BaSrCuO3 (Immm), chemically disordered alloy by r²SCAN → formation energy -2.2 eV/atom
ordered Cd0.5Zn0.5Te (I-42d) by r²SCAN+rVV10 → formation energy -0.5 eV/atom
Nb3VO8 (Cm) by r²SCAN+U → formation energy -2.8 eV/atom
InxRh1−xN (x = 0.938) (P6_3mc), chemically disordered alloy by r²SCAN → formation energy 0.0 eV/atom